First-principles data

crystal  case  theory  remark  result
oxidation of the Ge–H bond in the SiGe cluster model Ge(SiH<sub>3</sub>)<sub>3</sub>–H by H<sub>2</sub>O<sub>2</sub> in aqueous solution  oxidation in a single elementary step, 1 molar etchant, 3 more waters included explicitly  LC-ωPBE-D3(BJ)/SMD//B3LYP-D4  this method missed its lab check; B3LYP-D4 and ωB97M-V disagree, so the saddle may be misplaced; ωB97M-V's barriers for Ge and SiGe are far above those from measured etch rates  effective activation Gibbs energy at 25 °C (maximum rise above the lowest preceding minimum, reactants included) 183.8 kJ/mol; log10 of the per-bond transition state theory rate in s⁻¹ at 25 °C in 1 M etchant -19.4
H<sub>2</sub>SO<sub>4</sub>-aided reaction of Si(OH)<sub>3</sub>-N(SiH<sub>3</sub>)<sub>2</sub> (SiN cluster model) with liquid water to break the Si-N bond  explicit solvation by 3 extra waters, 1 molar etchant in preassociated form, associative channel, distinct from the lowest channel identified  ωB97M-V/SMD//B3LYP-D4  this method missed its lab check; ωB97M-V's Si-N barriers are far below those from measured etch rates  effective activation Gibbs energy at 25 °C (maximum rise above the lowest preceding minimum, reactants included) 48.3 kJ/mol
Ge(OSiH<sub>3</sub>)<sub>3</sub>-SiH<sub>3</sub> + H<sub>2</sub>O<sub>2</sub> reaction in water (Ge–Si bond oxidation, cluster model of SiGe under native oxide)  stepwise oxidative pathway, 1 M etchant, 3 added explicit waters  LC-ωPBE-D3(BJ)/SMD//B3LYP-D4  this method missed its lab check; ωB97M-V's barriers for Ge and SiGe are far above those from measured etch rates  effective activation Gibbs energy at 25 °C (maximum rise above the lowest preceding minimum, reactants included) 98.6 kJ/mol; log10 of the per-bond transition state theory rate in s⁻¹ at 25 °C in 1 M etchant -4.5
the aqueous cleavage of the Si-H bond of Si(SiH3)2(OH)-H (a cluster model of silicon) by water  3 further explicit waters, in pure water, associative path  ωB97M-V/C-PCM//B3LYP-D4  this method missed its lab check  effective activation Gibbs energy at 25 °C (maximum rise above the lowest preceding minimum, reactants included) 109.0 kJ/mol; lg(k/s⁻¹) per bond from Eyring theory in pure H2O at 25 °C -6.3
H<sub>2</sub>PO<sub>4</sub>⁻-mediated Si–O bond scission in the SiO<sub>2</sub> model cluster Si(OSiH<sub>3</sub>)F<sub>2</sub>-OSiH<sub>3</sub> in water  3 extra explicit H2O, [etchant] = 1 M, second alternative to the lowest path found, associative  ωB97M-V/C-PCM//B3LYP-D4  this method missed its lab check  effective activation Gibbs energy at 25 °C (maximum rise above the lowest preceding minimum, reactants included) 50.5 kJ/mol
aqueous Si-Si cleavage reaction between NH<sub>3</sub> and the Si(SiH<sub>3</sub>)F<sub>2</sub>-SiH<sub>3</sub> cluster model of silicon  1 M etchant, 3 more waters treated explicitly, associative channel  LC-ωPBE-D3(BJ)/SMD//B3LYP-D4  this method missed its lab check  ΔG‡(25 °C, largest rise from reactants or any earlier minimum, incl. off-path) 121.1 kJ/mol; log10 of the per-bond transition state theory rate in s⁻¹ at 25 °C in 1 M etchant -8.4
the aqueous cleavage of the Si-O bond of Si(OH)3-OSiH3 (a cluster model of SiO2) by water  4 further explicit waters, in pure water, associative path  ωB97M-V/SMD//B3LYP-D4  this method missed its lab check  effective activation Gibbs energy at 25 °C (maximum rise above the lowest preceding minimum, reactants included) 85.3 kJ/mol; lg(k/s⁻¹) per bond from Eyring theory in pure H2O at 25 °C -2.1
hydrolysis of the Si–H bond of the silicon cluster model SiH(SiH<sub>3</sub>)<sub>2</sub>-H in water  direct reaction in pure water with no adduct, 3 more waters included explicitly, alternative to the lowest route found  r2SCAN-D4/SMD//B3LYP-D4  this method missed its lab check  effective activation Gibbs energy at 25 °C (maximum rise above the lowest preceding minimum, reactants included) 111.8 kJ/mol
Ga(OH)<sub>2</sub>(H<sub>2</sub>O)-AsH<sub>2</sub> + H<sub>2</sub>O<sub>2</sub> reaction in water (Ga–As bond oxidation, cluster model of GaAs)  1 further explicit water, etchant at 1 mol/L, an alternative to the lowest path found, multistep oxidation  PBE0-D3(BJ)/SMD//B3LYP-D4  this method missed its lab check; rough, as a constrained structure stands in for a saddle; the metal has fewer neighbors than in many solids, so may react far more easily than its film; the metal may hold too few waters; ωB97M-V's barriers on metals are below measured ones  effective activation Gibbs energy at 25 °C (maximum rise above the lowest preceding minimum, reactants included) 90.6 kJ/mol
aqueous cleavage of the Si-N bond of Si(OH)-NH at a corner of the cage Si4(NH)6, whose other corners bear H (a cluster model of silicon nitride) by acid hydrolysis with H3O⁺  1 M etchant, 3 more waters treated explicitly, associative channel  LC-ωPBE-D3(BJ)/SMD//B3LYP-D4  this method missed its lab check; ωB97M-V's Si-N barriers are far below those from measured etch rates  effective activation Gibbs energy at 25 °C (maximum rise above the lowest preceding minimum, reactants included) 17.2 kJ/mol; log10 of the per-bond transition state theory rate in s⁻¹ at 25 °C in 1 M etchant 9.8
Ge–O bond cleavage in Ge(OH)F<sub>2</sub>-OGe(OH)<sub>3</sub> (a cluster model of GeO<sub>2</sub>) by HF in aqueous solution  3 additional explicit water molecules, 1 M etchant, associative pathway, not the lowest path found  ωB97M-V/SMD//B3LYP-D4  this method missed its lab check  effective activation Gibbs energy at 25 °C (maximum rise above the lowest preceding minimum, reactants included) 46.6 kJ/mol
the aqueous cleavage of the Ge-O bond of Ge(OH)2F-OGe(OH)3 (a cluster model of GeO2) by water  3 further explicit waters, in pure water, associative path  r2SCAN-D4/SMD//B3LYP-D4  this method missed its lab check  effective activation Gibbs energy at 25 °C (maximum rise above the lowest preceding minimum, reactants included) 20.5 kJ/mol; lg(k/s⁻¹) per bond from Eyring theory in pure H2O at 25 °C 9.2